DFT results

At the r2SCAN level, Bi2 Ni1 Ti4 (space group #140) shows a ΔHf of -0.3 eV/atom.
According to r²SCAN+rVV10, Laves phase KBi2 has a bulk modulus B0 of 34 GPa.